DFT results

monoclinic Zn$_{2}$SnTe$_{3}$Se in Cm / PBEsol / bulk modulus 36 GPa